Simulation summary

We ran PBEsol+DMFT on NiPdCo<sub>4</sub> [P-6m2] and found that its largest lasting moment of a d shell in the paramagnet is 1.113 μB, its largest instantaneous moment of a d shell is 1.724 μB and its mass enhancement of the quasiparticles is 2.550.